First-principles data

crystal	symmetry	theory	result
triclinic V4O7F5	P1, No. 1	r²SCAN+U	n-type DOS effective mass 6.8 m₀; effective density of states in the conduction band at 300 K 4.5e+20 cm⁻³; E(next same-spin CB) − E(lowest CB) 0.05 eV; m*_DOS,h 25 m₀; effective density of states in the valence band at 300 K 3.1e+21 cm⁻³; E(VB) − E(VB−1) in the spin channel of the valence-band maximum 1.46 eV
orthorhombic SiC6N4H8F6	Cmmm, No. 65	r²SCAN+rVV10	n-type DOS effective mass 4.6 m₀; effective density of states in the conduction band at 300 K 2.5e+20 cm⁻³; CB1–CB2 separation 0.90 eV; hole effective mass 1.6 m₀; m*_DOS,h 3.3 m₀; effective density of states in the valence band at 300 K 1.5e+20 cm⁻³
Rb2LaPuTe4	P2/m	r²SCAN+rVV10	n-type DOS effective mass 7.1 m₀; effective density of states in the conduction band at 300 K 4.7e+20 cm⁻³; E(next same-spin CB) − E(lowest CB) 0.10 eV; energy separation to the opposite-spin conduction band minimum 0.95 eV; hole effective mass 0.52 m₀; m*_DOS,h 0.49 m₀
C9H7N3	P-1	r²SCAN+rVV10	n-type DOS effective mass 2.3 m₀; effective density of states in the conduction band at 300 K 8.9e+19 cm⁻³; CB1–CB2 separation 0.35 eV; hole effective mass 6.6 m₀; m*_DOS,h 5.2 m₀; effective density of states in the valence band at 300 K 3e+20 cm⁻³
tetragonal Ca2MnTiO6 (calcium manganese titanium oxide)	I4/m, No. 87	r²SCAN+U	n-type DOS effective mass 1.5 m₀; effective density of states in the conduction band at 300 K 4.5e+19 cm⁻³; E(next same-spin CB) − E(lowest CB) 0.38 eV; hole effective mass 2.0 m₀; m*_DOS,h 6.9 m₀; effective density of states in the valence band at 300 K 4.6e+20 cm⁻³
cubic Cd4Al6MoO16 (cadmium aluminum molybdenum oxide)	I-43m, No. 217	DFT-r2SCAN	n-type DOS effective mass 0.52 m₀; effective density of states in the conduction band at 300 K 9.5e+18 cm⁻³; CB1–CB2 separation 1.49 eV; hole effective mass 7.6 m₀; m*_DOS,h 15 m₀; effective density of states in the valence band at 300 K 1.5e+21 cm⁻³
monoclinic Ag2MnF5 (silver manganese fluoride)	C2/c, No. 15	r²SCAN+U	n-type DOS effective mass 14 m₀; effective density of states in the conduction band at 300 K 1.3e+21 cm⁻³; E(next same-spin CB) − E(lowest CB) 0.85 eV; hole effective mass 9.7 m₀; m*_DOS,h 11 m₀; effective density of states in the valence band at 300 K 8.9e+20 cm⁻³
RbLaO2	P63/mmc	DFT-r2SCAN	n-type DOS effective mass 1.8 m₀; effective density of states in the conduction band at 300 K 5.9e+19 cm⁻³; CB1–CB2 separation 0.41 eV; hole effective mass 2.5 m₀; m*_DOS,h 3.7 m₀; effective density of states in the valence band at 300 K 1.8e+20 cm⁻³
monoclinic Ba2YB2O6Cl	P2_1/m, No. 11	DFT-r2SCAN	n-type DOS effective mass 1.3 m₀; effective density of states in the conduction band at 300 K 3.6e+19 cm⁻³; CB1–CB2 separation 0.03 eV; hole effective mass 3.4 m₀; m*_DOS,h 3.7 m₀; effective density of states in the valence band at 300 K 1.8e+20 cm⁻³
vivianite (Fe3(PO4)2·8H2O)	-	r²SCAN+U+rVV10	n-type DOS effective mass 14 m₀; effective density of states in the conduction band at 300 K 1.3e+21 cm⁻³; E(next same-spin CB) − E(lowest CB) 0.03 eV; energy separation to the opposite-spin conduction band minimum 0.01 eV; m*_DOS,h 32 m₀; effective density of states in the valence band at 300 K 4.5e+21 cm⁻³
monoclinic Sr2Pb2Cu3CmO8	P2/m, No. 10	DFT-r2SCAN	n-type DOS effective mass 1.5 m₀; effective density of states in the conduction band at 300 K 4.5e+19 cm⁻³; E(next same-spin CB) − E(lowest CB) 0.00 eV; hole effective mass 0.95 m₀; m*_DOS,h 2.5 m₀; effective density of states in the valence band at 300 K 9.8e+19 cm⁻³
CsRbCoBr4	P21/m	r²SCAN+U+rVV10	n-type DOS effective mass 14 m₀; effective density of states in the conduction band at 300 K 1.4e+21 cm⁻³; E(next same-spin CB) − E(lowest CB) 0.01 eV; hole effective mass 4.6 m₀; m*_DOS,h 6.8 m₀; effective density of states in the valence band at 300 K 4.4e+20 cm⁻³
RbScGeSe3	P21/m	r²SCAN+rVV10	n-type DOS effective mass 0.87 m₀; effective density of states in the conduction band at 300 K 2e+19 cm⁻³; CB1–CB2 separation 0.21 eV; hole effective mass 1.1 m₀; m*_DOS,h 3.7 m₀; effective density of states in the valence band at 300 K 1.8e+20 cm⁻³
rhombohedral Li4Tm3ScSe8 (lithium thulium scandium selenide)	R-3m, No. 166	DFT-r2SCAN	n-type DOS effective mass 0.88 m₀; effective density of states in the conduction band at 300 K 2.1e+19 cm⁻³; CB1–CB2 separation 0.02 eV; hole effective mass 0.78 m₀; m*_DOS,h 2.6 m₀; effective density of states in the valence band at 300 K 1.1e+20 cm⁻³
CsKGeBr4	I4mm	r²SCAN+rVV10	n-type DOS effective mass 0.93 m₀; effective density of states in the conduction band at 300 K 2.2e+19 cm⁻³; CB1–CB2 separation 0.00 eV; hole effective mass 0.17 m₀; m*_DOS,h 0.64 m₀; effective density of states in the valence band at 300 K 1.3e+19 cm⁻³
triclinic C8H5CuN7O2	P-1, No. 2	r²SCAN+rVV10	n-type DOS effective mass 11 m₀; effective density of states in the conduction band at 300 K 9.5e+20 cm⁻³; E(next same-spin CB) − E(lowest CB) 0.11 eV; energy separation to the opposite-spin conduction band minimum 0.94 eV; hole effective mass 25 m₀; intralayer hole effective mass 19 m₀
trigonal FrFeCr2O8 (francium iron chromium oxide)	P-3, No. 147	r²SCAN+U	n-type DOS effective mass 5.7 m₀; effective density of states in the conduction band at 300 K 3.4e+20 cm⁻³; E(next same-spin CB) − E(lowest CB) 0.11 eV; hole effective mass 7.2 m₀; m*_DOS,h 7.6 m₀; effective density of states in the valence band at 300 K 5.3e+20 cm⁻³
monoclinic Sr2PaScAs4 (strontium protactinium scandium arsenide)	P2/m, No. 10	r²SCAN+rVV10	n-type DOS effective mass 0.58 m₀; effective density of states in the conduction band at 300 K 1.1e+19 cm⁻³; CB1–CB2 separation 0.00 eV; hole effective mass 0.56 m₀; m*_DOS,h 1.3 m₀; effective density of states in the valence band at 300 K 3.7e+19 cm⁻³
trigonal ScBiTeO6	P-31c, No. 163	DFT-r2SCAN	n-type DOS effective mass 0.56 m₀; effective density of states in the conduction band at 300 K 1e+19 cm⁻³; CB1–CB2 separation 0.85 eV; hole effective mass 0.65 m₀; m*_DOS,h 0.63 m₀; effective density of states in the valence band at 300 K 1.3e+19 cm⁻³
Fr2KSmF6	Fm-3m	DFT-r2SCAN	n-type DOS effective mass 0.42 m₀; effective density of states in the conduction band at 300 K 6.9e+18 cm⁻³; CB1–CB2 separation 1.68 eV; hole effective mass 4.6 m₀; m*_DOS,h 34 m₀; effective density of states in the valence band at 300 K 5e+21 cm⁻³
tetragonal CuBaTeF	P4/nmm, No. 129	DFT-r2SCAN	n-type DOS effective mass 0.44 m₀; effective density of states in the conduction band at 300 K 7.2e+18 cm⁻³; CB1–CB2 separation 0.74 eV; hole effective mass 0.77 m₀; m*_DOS,h 2.9 m₀; effective density of states in the valence band at 300 K 1.2e+20 cm⁻³
monoclinic AgMgF4 (silver magnesium fluoride)	P2_1/c, No. 14	DFT-r2SCAN	n-type DOS effective mass 20 m₀; effective density of states in the conduction band at 300 K 2.2e+21 cm⁻³; E(next same-spin CB) − E(lowest CB) 0.01 eV; hole effective mass 26 m₀; m*_DOS,h 17 m₀; effective density of states in the valence band at 300 K 1.7e+21 cm⁻³
CsCo2InCl8	R-3	r²SCAN+U+rVV10	n-type DOS effective mass 2.7 m₀; effective density of states in the conduction band at 300 K 1.1e+20 cm⁻³; E(next same-spin CB) − E(lowest CB) 0.49 eV; hole effective mass 7.8 m₀; m*_DOS,h 14 m₀; effective density of states in the valence band at 300 K 1.3e+21 cm⁻³
hexagonal Sr3NbN3 (strontium niobium nitride)	P6_3/m, No. 176	DFT-r2SCAN	n-type DOS effective mass 6.5 m₀; effective density of states in the conduction band at 300 K 4.2e+20 cm⁻³; CB1–CB2 separation 0.00 eV; hole effective mass 1.3 m₀; m*_DOS,h 8.8 m₀; effective density of states in the valence band at 300 K 6.6e+20 cm⁻³